Simulation summary

We ran RPBE on B1 columbium carbide(001) (9.0 Å thick layer) (remark: doubtful: it includes the strain energy of another functional's geometry) and found that its γ_surf is 1.22 J/m². Measurements on NbC (Fm-3m) find a mean surface energy of 2.35 J/m².
When InGa₃Al₂As₂Sb₄ (C2) is calculated with MACE-MPA-0 (machine-learned potential), the volume per atom is 23.2 Å3/atom.
When Al₅InPAs₅ (Pm) is calculated with SCAN (remark: doubtful: it includes the strain energy of another functional's geometry), the ΔH_f is -0.57 eV atom⁻¹.
We ran SevenNet-0 (machine-learned potential) on vanadium incorporated on the zirconium sublattice (site 1 of 2) in HfNbZr₂Ti₂N₆ (Pm) (1-in-4 replacement) and found that its ΔE_sub is 1.84 eV.
When Hf2Ti2CN3 (R3m) is calculated with PET-OMat-S (machine-learned potential), the stiffness matrix element C44 is 166.4 GPa and the polycrystalline Poisson's ratio ν (Hill average) is 0.241.
We ran PBEsol on the (11-20) surface of KMo2AgC2 (P-6m2) (4.7 Å film) and found that its average distance from each atom to its closest neighbor is 2.229 Å, its vertical distance between the film's topmost and bottommost nuclei is 4.421 Å and its smallest interatomic separation is 1.919 Å.
We ran PBEsol on the (010) surface of Fe5Co (Cmmm) (6.0 Å film) and found that its calculated band gap E_g is 0.00 eV.
When Sc₃AlIn₂N₆ (Cm) is calculated with SevenNet-0 (machine-learned potential), the volume per atom is 11.6 Å3/atom.
When B20 nickel monosilicide is calculated with AM05 (remark: doubtful: it includes the strain energy of another functional's geometry), the ΔH_f is -0.55 eV atom⁻¹. Experiment gives NiSi (Pnma) a formation enthalpy of -85.9 kJ/mol.
When the (100) surface of KAlF4 (I-4m2) (14.6 Å film) is calculated with PBE, the average distance from each atom to its closest neighbor is 1.875 Å, the vertical distance between the film's topmost and bottommost nuclei is 13.85 Å and the smallest interatomic separation is 1.679 Å.
We ran LDA on an ultrathin sheet of platinum disulphide (P3̄m1) (1L) and found that its ionization energy is 6.26 eV.
We ran r²SCAN on CrB-type niobium monoboride(001) (4.7 Å thick layer) and found that its work function Φ is 3.66 eV. As measured, NbB (Cmcm) has a work function of 3.61 eV (298 K).
We ran rev-vdW-DF2 on an ultrathin sheet of ordered FeS₀.₅Se₀.₅ (P4mm) (4 layers thick) (remark: doubtful) and found that its work function Φ is 5.02 eV.
When PtPdSe₂S₂(001) (P2₁/c) (11.3 Å thick layer) is calculated with TPSS (remark: doubtful: it includes the strain energy of another functional's geometry), the γ_surf is 0.54 J/m².
When an ultrathin sheet of Sn₂GeSSe₅ (Cm) (3 layers thick) is calculated with r2SCAN+D3(BJ) (remark: doubtful), the ionization energy is 6.26 eV.
We ran PBE on NiAg₃(111) (Pm3̄m) (4.5 Å thick layer) and found that its work function Φ is 4.74 eV.
We ran HSE06@PBE on lithium gallium disulfide(110) (I4̄2d) (10.0 Å thick layer) and found that its CBM depth below vacuum is 3.26 eV.
We ran PBE on indium incorporated on the lead sublattice in Li₄Au₂GaPb (R3m) (1-in-4 replacement) and found that its ΔE_sub is -0.31 eV.
We ran PBE+D3(BJ) on phosphorus incorporated on the carbon sublattice in Pb₂CSe₂ (I4̄m2) (1-in-5 replacement) and found that its a is 3.996 Å, its cell parameter along the c axis is 16.56 Å, its ⟨d_NN⟩ (dopant site, 4-fold coordination) is 2.715 Å and its volumetric strain based on volume per atom is 2.986 %.
We ran PET-OMat-S (machine-learned potential) on YTi₂Si₂ (P3̄m1) and found that its volume per atom is 20.9 Å3/atom.
When K3ZnHg2Sb3 (R32) is calculated with PET-OMat-S (machine-learned potential), the K_0 is 21 GPa.
We ran PBE on monoclinic InGaO₃(100) (6.4 Å thick layer) and found that its ionization energy is 6.74 eV.
We ran PBE on Mn substituting for Fe in InFeO3 (R32) (1 in 8) and found that its total spin moment per cell is 1.001 μB and its largest single-site spin moment (m_max) is 3.823 μB.
We ran r2SCAN+D3(BJ) on an ultrathin sheet of monoclinic indium(II) selenide (C2/m) (1L) and found that its average distance from each atom to its closest neighbor is 2.651 Å, its vertical distance between the top and bottom atoms is 3.378 Å, its a is 4.037 Å and its lattice parameter b is 11.08 Å.
We ran r²SCAN on w-boron nitride and found that its a is 2.546 Å and its cell parameter along the c axis is 4.212 Å. As measured, BN (P63mc) has a = 2.55, c = 4.215 Å (wurtzite (B4), X-ray powder diffraction).
When a neutral vacancy on the oxygen sublattice (site 1 of 4) in K₃Ta₂NbO₉ (P4/mmm) (30-atom simulation cell) is calculated with PBE, the calculated widest DOS gap near the Fermi level E_F is 1.665 eV and the calculated energy separation between the highest filled and lowest empty states is 0.000 eV.
We ran PBEsol on ordered Hf₀.₂₅Zr₀.₇₅SiSe₀.₅S₀.₅ (I4mm) and found that its K_0 is 123 GPa.
When a neutral sulfur-on-selenium antisite in ordered InSe₀.₅S₀.₅ (Pmn2₁) (supercell size: 32 atoms, reference: pure elements) is calculated with PBEsol, the ΔE_f is -0.12 eV.
When scheelite-type hafnium(IV) silicate(001) (5.3 Å thick layer) is calculated with PBE, the CBM depth below vacuum is 3.05 eV.
We ran optB88-vdW on a neutral vacancy on the hafnium sublattice in HfTa₃C₄ (R3̄m) (supercell size: 32 atoms, reference: pure elements) (remark: doubtful: it includes the strain energy of another functional's geometry) and found that its ΔE_f is 5.94 eV.
We ran PBE on antimony incorporated on the germanium sublattice in CGeSi₆ (P3m1) (1-in-4 replacement) and found that its a is 3.734 Å, its cell parameter along the c axis is 12.33 Å, its ⟨d_NN⟩ (dopant site, 4-fold coordination) is 2.564 Å and its volumetric strain based on volume per atom is 2.454 %.
We ran HSE06@PBE on the (101) surface of CdIn2Se4 (I-42m) (10.4 Å film) and found that its ionization energy is 6.27 eV.